DFT results

Formula & System & Method & Remark & Strain energy E_s [meV per atom] \\
\hline
beta-silicon nitride & +2% biaxial (0001) strain at constant perpendicular cell length & PBE & doubtful & 14.65 \\